{"compound": "dinickel germanide (Ni2Ge)", "space_group": "#194", "system": "Mn_Ge defect, 25% Mn-doped", "method": "r2SCAN", "density of states within about 0.4 eV of the Fermi level [states/eV per atom]": 0.606, "spin polarisation near the Fermi level [%]": -11.20, "net spin moment of the cell [μB]": 5.228, "largest spin moment on one atom [μB]": 3.705}
{"compound": "MgV2ZrO6", "space_group": "#146", "system": "neutral F_i defect, supercell size: 40 atoms", "method": "r2SCAN", "net spin moment of the cell [μB]": 15, "largest spin moment on one atom [μB]": 1.594}
{"compound": "Au2Ag8In", "space_group": "#12", "method": "TM", "calculated band gap [eV]": 0.00}
{"compound": "SnPtSe4", "space_group": "#164", "system": "neutral v_Se defect (site 1 of 4), supercell size: 48 atoms", "method": "r²SCAN+D3(BJ)", "mean outward shift of the defect site's first shell of neighbours [Å]": 0.055, "largest shift of a host atom [Å]": 0.107}